Calculated properties

Task: estimate the PBE0-D3(BJ) result for the gas-phase reaction GeH3(OEt) → GeH4 + MeCHO.
Answer: absolute value of the TS imaginary frequency 811 cm-1, r‡(C···H), breaking 1.356 Å, r‡(Ge···O), breaking 2.183 Å and internuclear distance of the partially formed Ge-H bond in the activated complex 1.721 Å

Task: estimate the one-shot HSE06 on r2SCAN+rVV10 orbitals and geometries result for a t-Hf<sub>0.5</sub>Zr<sub>0.5</sub>O<sub>2</sub> (110) slab in vacuum (P42/nmc, 6 cation layers) (3.6 × 3.6 × 5.2 Å cell setting, Hf/Zr ordered in alternate layers, 1 excess O bound as peroxide per 26 Å² of each surface) (remark: not checked against measurements; it may have no barrier to the lower form; only metastable; the k-mesh can miss a band edge).
Answer: depth of the bulk conduction band minimum below the higher of the two surface vacuum levels 2.68 eV and electron affinity E<sub>vac</sub> − E<sub>C</sub> (bulk E<sub>C</sub>, lower of the two faces' vacuum levels) 2.60 eV

Q: What does rev-vdW-DF2 give for AlF* + H* → HF* + Al* on RuAl(100) (Al termination) (remark: this method missed its lab check; a lower path, on which other bonds change too, may exist; a lower minimum lies just before the saddle)?
A: The energy barrier measured from the isolated adsorbed reactants is 2.42 eV.

Task: estimate the HSE06 ΔSCF on r2SCAN geometries result for an O atom (neighbours Zn at 2.00 Å (which has 4 O), Zn at 2.03 Å (4 O), In at 2.08 Å (4 O), In at 2.20 Å (5 O); 2.93 Å from the defect) at an O vacancy (charge 0; the missing O was bonded to 2 In and 2 Zn; nearest metals Zn at 1.8 Å, In at 1.9 Å, Zn at 2.2 Å, In at 2.5 Å and In at 2.9 Å) in amorphous 2:1:2 indium-gallium-zinc oxide (remark: not checked against measurements; a learned potential made the glass; it may ionize in a larger cell).
Answer: O 1s core-level binding energy shift relative to the O average in the defect-free film 0.49 eV

Q: What does ωB97M-V//ωB97X-D3(BJ) give for gaseous Ir(hfac)(CO) (name: carbonyl(hexafluoroacetylacetonato)iridium)?
A: The Ir 5d character of the excess-electron orbital in the relaxed anion is 58 %, the Ir 6s character of the excess-electron orbital in the relaxed anion is 36 % and the RMS radius of the excess-electron orbital in the relaxed anion is 1.5 Å.

Q: What does HSE06 give for Mo in an interstitial position (Mo<sub>i</sub>) in c-boron nitride (remark: a lower state may be missing; less sure for a partly filled d or f shell; a charge may not be stable; the host's gap may be too narrow; this method missed its lab check)?
A: The trap level E<sub>t</sub> − E<sub>v</sub> (+3/+2) is 1.48 eV and the trap depth E<sub>c</sub> − E<sub>t</sub> (+3/+2) is 4.31 eV.

Q: What does r2SCAN+rVV10 give for the reaction RuCpEt(CO)2 → Ru(C5H5)Et(CO)* + CO (RuCpEt(CO)2 = dicarbonyl(cyclopentadienyl)(ethyl)ruthenium) on amorphous Al2O3 with 7.2 OH per nm² (1.11 nm² cell) (remark: not checked against measurements; one patch of a glass that a learned potential made; the slab has a lower form)?
A: The energy change of reaction from isolated reactants to adsorbed products is 0.53 eV, the reaction energy between isolated reactants and isolated products is 0.85 eV, the reaction energy from the separated reactants to the separated products, with the surface annealed is 0.73 eV and the by-product desorption energy is 0.32 eV.

Q: What does r2SCAN+rVV10//rev-vdW-DF2 give for HCO(ads) → CH(ads) + O(ads) on the Rh(111) surface (remark: the same calculation in rev-vdW-DF2 missed its lab check; the slab's lower magnetic state isn't used)?
A: The barrier height from the adsorbed reactant to the transition state is 1.32 eV.